formula, symmetry, method, plasma energy of the free electrons [eV]
Ga₁₉Na₆N₁₈, #156, "r2SCAN, from the optical spectrum", 2.32
IrCaN, #123, "r2SCAN+rVV10, from the optical spectrum", 6.27